Calculated properties

## single Cu atom adsorbed on Rh(110)
r2SCAN+rVV10 results
remark: this method missed its lab check on barriers; the slab's magnetism may be an artefact
lowest hopping diffusion barrier: 0.492 eV
adatom migration barrier for hopping in the second most favorable direction: 1.261 eV
adatom–substrate atom exchange barrier: 0.877 eV

## Sc substituting for Hf at the 180° domain wall on (010) in ferroelectric orthorhombic (Pca2_1) Hf<sub>0.5</sub>Zr<sub>0.5</sub>O<sub>2</sub>, tetragonal distortion pattern retained, polar layers in registry, alternating (001) cation planes, q = -1, defect at fractional coordinates (0, 0, 0) of the nonpolar parent, 53 Å² of wall per defect
HSE06 on r2SCAN+rVV10 geometries results
remark: not checked against measurements; uncorrected for its images' field, which can attract the wall
E<sub>bind</sub> (defect–wall, positive when attractive): 0.001 eV
absolute difference in defect energy between the two domains: 0.002 eV

## ionizing collision of an electron with a free GaClI molecule producing GaCl + I⁺ + 2e
B2GP-PLYP-D3(BJ)//ωB97X-D3(BJ) results
remark: not checked against measurements
0 K thermochemical threshold energy: 11.21 eV

## rearranged form of amorphous Si3N4 with F and NH, after replacing 2.6 N per nm² by 3 F each, lateral cell area of 1.16 nm²
r2SCAN+rVV10 results
remark: a rebuilt layer, which a real surface needn't reach; one patch of a glass that a learned potential made
E<sub>HOMO</sub> of the slab's top half (vs. vacuum level): -7.26 eV
lowest unoccupied state in the upper half of the slab, referenced to the vacuum level: -2.56 eV

## gaseous Ta(NMe2)4⁺, singlet, cation of: tetrakis(dimethylamido)tantalum
ωB97X-D3(BJ) results
Hirshfeld charge of the tantalum atom: 0.78 e
Hirshfeld charge per dimethylamido ligand: 0.06 e

## α-quartz SiO<sub>2</sub> (P3<sub>2</sub>21, no. 154), B-N pair (B<sub>Si</sub>–N<sub>O</sub>), charge 0, spin 1, about C1 symmetry, nucleus: N with 1 B at 1.63 Å and 1 Si at 1.78 Å, part of the defect and with the most spin
PBEsol on HSE06 geometries results
remark: the ground state is unsure; HSE06, which gave the structure, may spread the hole too far
¹⁴N Fermi contact hyperfine constant: 18.2 MHz
b(¹⁴N) in A∥ = a + 2b: -19.6 MHz
quadrupolar coupling constant C<sub>Q</sub> for nitrogen-14: -3.53 MHz
spin density integrated over the atom's Voronoi cell: 1.595 electrons

## SiHBr<sub>2</sub>* → SiBr<sub>2</sub>* + H* on the Si-terminated (10-11) surface of hexagonal MoSi<sub>2</sub>
harmonic transition-state theory on optB88-vdW//rev-vdW-DF2 results
remark: the same calculation in rev-vdW-DF2 missed its lab check on barriers; no saddle, as the path falls straight to the products
log₁₀(k_−1/s⁻¹), reverse step, per site with θ = 1 for each reacting adsorbate, T = 300 °C: 6.7

## β-MgPd3 (Pm-3m)
LAK results
remark: not checked against measurements
total Fermi surface area, summed over both spins: 35.4 Å⁻²
mean Fermi velocity v<sub>F</sub>: 6.60 ×10⁵ m/s
Fermi-level DOS per atom: 0.830 states/(eV atom)

## wurtzite GaN co-doped with Mg (16.7% of cation sites) and Hf (16.7% of cation sites), cell relaxed to zero stress, single Ga<sub>32</sub>Mg<sub>8</sub>Hf<sub>8</sub>N<sub>48</sub> SQS, lowest-energy polarization inversion path found with no imposed uniformity, 48 f.u.
LDA results
remark: not checked against measurements
transition-state energy for polarization switching, relative to the initial polar state: 87.9 meV per formula unit

## the gas-phase dissociative ionization e⁻ + ZrCpCl → ZrCl + Cp⁺ + 2 e⁻
ωB97M-V//ωB97X-D3(BJ) results
remark: not checked against measurements; a ground state's spin is unsure
0 K thermochemical threshold energy: 13.30 eV

## single platinum atom adsorbed on the Si-terminated (001) facet of I4/mmm-structured Pt<sub>2</sub>Si, unreconstructed, termination with the lowest surface energy
GGA-PBEsol results
remark: the same calculation in r2SCAN missed its lab check on pure metals' adatoms; this ideal face wouldn't be stable in equilibrium
saddle-point energy for migration relative to the initial site: 0.53 eV
Arrhenius activation energy for diffusion (formation + migration), stoichiometric material at 300 °C: 1.10 eV

## zinc blende AlN with Cr on 16.7% of the cation sites, stress-free, one quasi-random Al40Cr8N48 cell
r2SCAN+rVV10 results
average QTAIM atomic charge of Al: 2.49 e
average QTAIM atomic charge of Cr: 1.53 e
average QTAIM atomic charge of N: -2.33 e

## (OH + H)/Si(100)-(2×1) at one pair per dimer with all OH along the same edge of the row, reaction O-H* + SiH(NMe2)3 → O-SiH(NMe2)2* + HNMe2 (first ligand exchange), periodic cell with a 1.18 nm² cross section
HSE06-D3(BJ)//r2SCAN+rVV10 results
remark: its k-points omit Γ, so the gap may be too wide
vacuum-referenced LUMO level of the slab after the step and desorption of any gaseous product: -2.80 eV

## gas-phase dissociative electron attachment e⁻ + CuCp(NCMe) → Cu(NCMe) + Cp⁻, NCMe: acetonitrile
B2GP-PLYP-D3(BJ)//ωB97X-D3(BJ) results
remark: not checked against measurements
0 K thermochemical threshold energy: 1.74 eV

## NiSi (Pnma, no. 62), Rh atom occupying a Si lattice site (Rh<sub>Si</sub>)
PBEsol + defect scattering theory results
remark: not checked against measurements
average residual resistivity per at.% over crystal directions, dilute limit: 23.1 μΩ cm per at.%

## hydroxylated m-ZrO<sub>2</sub>(-111) with 4.5 bridging OH/nm², MoO2Cl2 adsorbed on a full inhibitor layer of bis(dimethylamino)dimethylsilane (bound by SiMe2(NMe2)2 + H* → SiC4H12N* + C2H7N; 2.3 per nm²), less one molecule per cell,, lateral cell area: 1.33 nm²
r2SCAN+rVV10 results
d(Cl_ads–Zr_surf), shortest: 2.70 angstrom
d(O_ads–Zr_surf), shortest: 2.25 angstrom
d(Mo_ads–O_surf), shortest: 2.01 angstrom
height of the precursor's Mo relative to the undisturbed layer's topmost non-H atom: -2.0 angstrom
net molecular charge in the adsorbed state (Bader partitioning): -0.29 e

## near-interface N dangling bond back-bonded to three Ga for Si<sub>3</sub>N<sub>4</sub> on polar GaN faces, 0.8 Å into the GaN from interface 2, the N face, (000-1), of GaN against Si3N4, total charge 0, reaction: N• + H2 → N-H + H
HSE06 results
remark: one path at one site in one model; the released atom ends up bonded, not free; not checked against measurements
E<sub>TS</sub> relative to neutral DB + H<sub>2</sub>(g): 0.64 eV
ΔE<sub>rxn</sub> (separated reactants → separated products): -0.36 eV

## gaseous SiCl(OSiMe3), name: chloro(trimethylsiloxo)silicon
ωB97M-V//ωB97X-D3(BJ) results
remark: not checked against measurements
adiabatic electron affinity: 0.43 eV

## gas-phase reaction Hf(NMe2)3(NEtMe) → HfH(NMe2)3 + MeN=CHMe
ωB97M(2)//PBE0-D3(BJ) results
remark: not checked against measurements
reaction enthalpy change, ΔH<sub>rxn</sub> (298 K): 175.3 kJ/mol

## O vacancy near the interface of amorphous Al<sub>2</sub>O<sub>3</sub> on one-layer WSe<sub>2</sub>, 1.7 Å into the amorphous Al2O3 from interface 1, total charge +1, reaction: H in the O vacancy → the vacancy + H on a nearby anion
HISS results
remark: one path at one site in one model; may include a change elsewhere in the stack; not checked against measurements
activation barrier in the forward direction: 1.60 eV
barrier height for the reverse reaction: 1.29 eV
reaction energy: 0.31 eV

## a-In-Ga-O (cation ratio In:Ga = 3:1), O atom (bonded to 3 In at 2.13 to 2.24 Å), pristine structure from quench run 2
HSE06 on r2SCAN geometries results
remark: such values missed their lab check; a learned potential made the glass
electric quadrupole coupling constant C_Q of the O-17 nucleus: 3.93 MHz

## (2×4) mixed-dimer phase of the bare InP(001) surface, reaction GaCl3(g) → GaCl2* + Cl* (dissociative adsorption; GaCl2 goes to the P atom and Cl to the In atom) at the two atoms of one dimer (bare In and bare P), 2.77 nm² slab cell
r2SCAN+rVV10 results
remark: this method missed its lab check on barriers; the saddle may be that of another motion
activation energy from the adsorbed state: 0.44 eV
transition-state energy relative to the separated reactants: -1.67 eV
activation energy for the back reaction: 0.00 eV
maximum uphill energy along the reaction pathway, from any state to any later one: 0.44 eV

## Al<sub>2</sub>O<sub>3</sub> film on the Al<sub>0.25</sub>Ga<sub>0.75</sub>N(0001) substrate, O atom (bonded to 2 Al at 1.71 to 1.72 Å with an angle of 141°; 5.7 Å from the defect's centre; 1.5 Å into the amorphous Al2O3 from the interface at the N face (000-1) of Al0.25Ga0.75N) at an O vacancy (charge 0; 2.9 Å into the amorphous Al2O3 from the interface at the N face (000-1) of Al0.25Ga0.75N) in a stack
PBEsol ΔSCF on HSE06 geometries results
remark: atoms' shifts narrowly missed their lab check; one small model of the interface; the glass has partly ordered
O 1s chemical shift from the average binding energy in the bulk-like region of the amorphous Al<sub>2</sub>O<sub>3</sub> in the absence of the defect: -1.30 eV
O 1s binding energy shift due to initial-state effects, relative to the line averaged over the interior of the amorphous Al<sub>2</sub>O<sub>3</sub> before the defect is introduced: -1.07 eV
O 1s CLS, screening part (ref. mean line inside defect-free a-Al<sub>2</sub>O<sub>3</sub>): -0.23 eV

## net deposition reaction Ni(PF<sub>3</sub>)<sub>4</sub> (g) + 2 SiH<sub>3</sub>Cl (g) -> NiSi<sub>2</sub> (s) + 4 PF<sub>3</sub> (g) + 2 H<sub>2</sub> (g) + 2 HCl (g)
ωB97M-V with measured sublimation enthalpies and rev-vdW-DF2's formation energy of the solid results
remark: this method missed its lab check
ΔH_298K for the reaction: 1.19 eV